formula  symmetry  case  method  remark  E_vac − E_CBM [eV]
Ga3PAsSb  Imm2  (100) surface, 8.2 Å film  WC  -  4.08
ordered CsBr0.5I0.5  P4/mmm  (110) surface, 6.2 Å film  PBEsol  -  1.40
vacancy-ordered double perovskite cesium tin(IV) iodide  -  (111) surface, 6.7 Å film  r2SCAN  -  5.01
ordered W0.25Mo0.75S0.25Se1.75  Cm  2D sheet, 2 layers  PBE  doubtful  4.05
tetragonal silver gallium sulfide  -  (110) surface, 10.2 Å film  PBE0@PBE  -  3.78
tetragonal BaO2  I4/mmm  (001) surface, 13.5 Å film  HSE06@PBE  -  1.67
HfSiC2  -  (11-20) surface slab, about 10 Å thick (on the ordered crystal's own axes), with V for the outermost Hf  PBEsol  -  4.37
ZnWO4  -  (001) film, about 7 Å thick, with S for the outermost O  HSE06  -  4.74